First-principles data

According to r2SCAN, CuMoO4 (copper molybdate) in Cmcm has a largest single-site spin moment (m_max) of 0.709 Bohr magnetons.

At the HSE06 level, a (110) slab of Ir3CuAl4 in P4/mmm (6.3 Å thick film) shows an electronic density of states near the Fermi level (within about 0.2 eV) of 0.368 states/eV per atom.

At the HSE06 level, a (11-20) slab of Hf2PdNi3Al2 in P3m1 (10.2 Å thick film) shows a workfunction of 4.34 eV.

According to OFR2, the (010) surface of WHg2TlF6 in Immm (7.8 Å film) has a workfunction of 3.56 eV.